## amorphous InGaZnO4 cooled from the melt at 270 K/ps, O atom (bonded to 3 In and 1 Zn; 3.61 Å from the defect) at interstitial H (charge +1; as a hydroxyl; nearest metals Zn at 2.5 Å, Ga at 2.6 Å, In at 2.6 Å, Zn at 2.9 Å and In at 3.1 Å)
r²SCAN results
remark: not checked against measurements; a learned potential made the glass; without the cell's charged background, about 0.2 eV higher per unit of positive charge; with the core hole its sign may differ
initial-state O 1s core-level binding energy shift relative to the O average in the defect-free film: 0.10 eV
ΔEB(O 1s, initial state) with respect to the same site in the defect-free cell: 0.08 eV